The (11-20) surface of In4NP3 (P3m1) (6.0 Å film) was studied in PBEsol+D3, where its electron affinity equals 4.38 eV.